Calculated properties

1. PdZn₂ (space group Cmm2, orthorhombic): DFT-r2SCAN net magnetization 0.00 μ_B/atom
2. ZnGaAsS (space group R3m, rhombohedral): Boltzmann equation in r²SCAN relative coherence contribution to the lattice thermal conductivity at room temperature (BTE, r2SCAN) 0.54 %, max/min LTC anisotropy at room temperature (DFT-r2SCAN + BTE) 1.02, lowest directional κ_L at room temperature (r2SCAN) 20.0 W/(m·K), average relative linewidth ⟨Γ/ω⟩ at room temperature from the r2SCAN phonon Boltzmann equation 1.42 %, direction-averaged lattice contribution to the thermal conductivity at room temperature from Boltzmann transport theory at the r2SCAN level 20.29 W/(m·K)
3. HgCd₄Te₅ (space group R3m, rhombohedral), temperature: 300, mass of: Hg, mass: 65.4: Boltzmann equation in r²SCAN+rVV10, with Hg's mass set to 65.4 orientation-averaged phonon thermal conductivity at room temperature from the Boltzmann transport equation using r²SCAN and a modified mass for one element 2.22 W/(m·K), lattice thermal conductivity along the most conductive direction at room temperature (BTE, r2SCAN, atomic mass of one element changed) 2.35 W/(m·K), lattice thermal conductivity along the least conductive direction at room temperature (BTE, r2SCAN, one element's atomic mass modified) 1.94 W/(m·K), r2SCAN-BTE phonon thermal conductivity anisotropy factor (highest/lowest direction) at room temperature after changing the atomic mass of one element 1.21, mean phonon thermal conductivity of the isotopically pure crystal at room temperature from the Boltzmann transport equation in r2SCAN, with the mass of one element altered 2.23 W/(m·K), mean relative phonon linewidth at room temperature (BTE, r2SCAN, one element's mass changed) 4.06 %
4. NbNiGe₂ (space group P4/nmm, tetragonal): DFT-r2SCAN rigidity modulus 101 GPa, Young's modulus 251 GPa